r²SCAN+rVV10 run on HgS3Sb in P-1 finished: average volume per atom = 24 A^3/atom
r²SCAN+rVV10 run on AgFe2GaTe4 in I-42m finished: density = 5.77 g cm⁻³, energy relative to competing phases = 86 meV per atom, cohesive energy Ec = 3.37 eV per atom
r²SCAN run on K3Nb2O6 in I4/mmm finished: density = 3.83 g cm⁻³, energy relative to competing phases = 76 meV per atom, cohesive energy Ec = 5.43 eV per atom, density of states at the Fermi level = 0.19 per eV per atom
linear response in r²SCAN run on 1T-RhTe2 in P-3m1 finished: e-ph coupling parameter λ from the r²SCAN meta-GGA = 0.86
r²SCAN run on Br3InPb in R3c finished: formation enthalpy = -0.9 eV per atom
PBEsol run on Ni3P3Ta2 in Amm2 finished: smallest principal value of the plasma frequency tensor = 2.01 eV, max. eigenvalue of the ωp tensor = 2.54 eV, vF (rms) = 2.62 10⁵ m/s, ρ × λ = 28.2 10⁻¹⁶ Ω m², best-axis ρλ product = 21.8 10⁻¹⁶ Ω m², ρ × λ (worst-case axis) = 34.5 10⁻¹⁶ Ω m²
HSE06 with spin-orbit coupling run on INbO2 in Ama2 finished: difference between the direct and fundamental band gaps (HSE06+SOC) = 0.18 eV, SOC-induced band gap narrowing (HSE06) = 0.01 eV
HSE06 run on AuKS in Cmcm (remark: without LO-TO splitting) finished: maximum zone-center phonon frequency (no LO-TO splitting) = 345 cm^-1
r²SCAN+rVV10 run on NaNbTe2 in R3m finished: average volume per atom = 25 A^3/atom
r²SCAN run on O5RbTi2Tl in Cm finished: electronic dielectric constant = 4.19, min ω_opt(Γ) = 38 cm^-1, ω_max(Γ) with LO–TO splitting = 896 cm^-1
r²SCAN+rVV10 run on YCCl in C2/m, wavelength: 633, thickness: 10 finished: yellowness (b*) = 15, chroma √(a*² + b*²) = 15, α_sol (flat surface) = 51 %, visible light transmittance of a film 10 nm thick = 93 %, width of the photon-energy interval showing hyperbolic behaviour = 2.17 eV, reflectance difference between polarizations at 633 nm = 83 points
a fit to the RPA's screening (on r²SCAN's bands) run on Na2PdCl6 in R-3 finished: screening parameter μ = 1.21 Å⁻¹
r²SCAN+rVV10 run on Al2HgTe4 in I-4 finished: formation enthalpy = -0.5 eV per atom
r²SCAN+rVV10, from the optical spectrum run on Pb2Pd3S2 in R-3m finished: plasma frequency ωp of the free electrons = 1.89 eV
r²SCAN run on AlCs3O4Zn in C2 finished: formation enthalpy = -2.0 eV per atom
r²SCAN, averaged at 300 K run on Nb2O7Sn2 pyrochlore finished: average effective mass of holes = 4.59 m0
r²SCAN run on GaLiZn in P63/mmc finished: net magnetization = 0.0 Bohr magnetons per atom
r²SCAN run on AlMoNb2Zr2 in Ama2 finished: logarithmic average phonon frequency ω_log in r2SCAN = 14.4 meV, intrinsic London penetration depth calculated with r²SCAN = 83 nm, clean-limit coherence length (r2SCAN) = 16 nm, spread of SC gap Δ(k) over the FS, r2SCAN = 50 %, twice the first moment of the Eliashberg function α²F(ω) in r2SCAN = 287 meV²
r²SCAN run on Li2Mg4Hf9N14 in P-3m1, wavelength: 633, thickness: 10 finished: smallest eigenvalue of the plasma frequency tensor = 0.02 eV, principal plasma energy ratio ħω_p,mid/ħω_p,max = 1, width of the transparency window above the lowest plasmon = 0.98 eV, R(633 nm) = 33 %, −ε1/ε2 at 633 nm = 1.99, CIELAB lightness = 47
r²SCAN+rVV10 run on Li2Zn2Ga3P5 in I-4m2 finished: formation enthalpy = -0.5 eV per atom
r²SCAN, from the optical spectrum run on H3NiYb in Pm-3m, wavelength: 633, thickness: 10 finished: plasma frequency ωp of the free electrons = 3.90 eV
r²SCAN run on Ba3MgGeN4 in Pnna finished: average volume per atom = 19 A^3/atom
r²SCAN run on Hg2ZrF8 in I-42m finished: net magnetization = 0.0 Bohr magnetons per atom
PBEsol run on Hg2LaZn2 in I4/mmm finished: formation enthalpy = -0.4 eV per atom